Calculated properties

Formula	Space group	Case	Functional	Remark	Result
diamond-cubic Ge	Fd-3m	C on Ge's site next to N on Ge's site, at the measured lattice, charge -2, spin 1/2, about C1 symmetry, nucleus: Ge with 4 Ge at 2.45 to 2.54 Å, 5.61 Å from the atom with the most spin	PBEsol on HSE06 geometries	probably depends on the cell's size; rough, as it's sensitive to the k-mesh; the isotropic part lacks core polarization	isotropic ⁷³Ge hyperfine coupling a -18.7 MHz; axial ⁷³Ge hyperfine coupling b (A∥ = a + 2b) -2.74 MHz
β-gallia	No. 12	Pt(Ga) center, charge 0, spin 1/2, on the Ga site with 6 O at a mean 2.00 Å, about C1 symmetry, nucleus: Ga with 6 O at 1.94 to 2.06 Å, 3.1 Å from the atom with the most spin	hybrid DFT (HSE06)	the isotropic part lacks core polarization	isotropic ⁶⁹Ga hyperfine coupling a -15.1 MHz; axial ⁶⁹Ga hyperfine coupling b (A∥ = a + 2b) 0.45 MHz
thermal ALD of CuAl2 on Al/Cu-terminated θ-CuAl2(101) from Cu(hfac)(vtms), then Al(CH3)3	-	doses: 10 Pa for 2 s then 100 Pa for 10 s, with 5 s purges, hfac: hexafluoroacetylacetonate, vtms: vinyltrimethylsilane, SiC5H12	a mean-field microkinetic model on RPBE//rev-vdW-DF2 (worse than guessing on published processes)	this model missed its lab check; the precursor already loosens a ligand as it lands; the model has no sink for the precursor's carbon, so any that stays limits growth; saturation is unsure, as dense layers rebuild the surface; the cycles deposit an excess of the co-reactant's metal, with solid Al2O3 favoured; the co-reactant alone keeps depositing its own metal; not yet steady	net Al growth per cycle (400 °C) 28 atoms/nm²; net Cu growth per cycle (400 °C) 0.021 atoms/nm²
amorphous InZnO_x (In/Zn = 1/3)	-	Zn atom (bonded to 4 O; 2.99 Å from the defect) at interstitial H (charge -1; as H on metal; nearest metals Zn at 1.7 Å, Zn at 1.8 Å, Zn at 2.4 Å, Zn at 3.0 Å and Zn at 3.3 Å)	DFT (r2SCAN)	not checked against measurements; a learned potential made the glass; it may ionize in a larger cell; usually not the lowest form at this charge; without the cell's charged background, about 0.2 eV higher per unit of positive charge; with the core hole its sign may differ	initial-state Zn 1s binding-energy shift (relative to its element's mean in the defect-free film) 0.18 eV; initial-state Zn 1s binding-energy shift (relative to the same atom without the defect) -0.02 eV
atomic N adsorbed on Ir(111) precovered with 3.1 acac per nm²	-	1.61 nm² cell, acac: acetylacetonate	RPBE//rev-vdW-DF2	the same calculation in rev-vdW-DF2 missed its lab check on clean surfaces; the layer rearranges into a lower form than its reference; the search may have missed a lower arrangement of the layer	formation energy (against NH3(g) and H2(g)) 1.28 eV
SiH4 adsorbed on Ru/Si-terminated CsCl-type RuSi(110) precovered with 13.4 O per nm²	-	0.97 nm² cell	rev-vdW-DF2	this method missed its lab check on clean surfaces; the surface itself rearranges; the layer rearranges into a lower form than its reference; it may split as it lands; an adsorbed state may be short-lived; may include a further rebuilding of the surface; it binds differently on the clean surface	change in adsorption energy from the clean surface (positive if weaker) 1.32 eV
α-cristobalite SiO2(101) with 4.9 single silanols per nm²	-	band of the O-H stretch of OH bonded to Hf (the 2nd highest in wavenumber of 3 such; one mode per cell) at the reacting site after the step O-Hf(C5H5)(OH)2* + H2O → O-Hf(OH)3* + CpH (earlier: HfCp(NMe2)3 binds at O-H and loses NMe2 as HNMe2, then H2O replaces the grafted group's NMe2 with OH, releasing HNMe2 (twice)), 1.6 nm² cell	rev-vdW-DF2	such values missed their lab check in r2SCAN+rVV10; the product may have lower forms	harmonic wavenumber 3743 cm-1
clean silicon (111) surface with its 2×2 adatom–rest-atom reconstruction	-	surface Si atom (bonded to 4 Si, and to O of the adsorbate; level with the adsorbate-free surface's top heavy atom) beside intact adsorbed MeOH, coverage 0.65 per nm²	r2SCAN+rVV10	the real surface's full reconstruction is left out	shortest bond length Si-Si 2.43 Å; longest bond length Si-Si 2.46 Å; bond length Si-O (to the adsorbate) 2.01 Å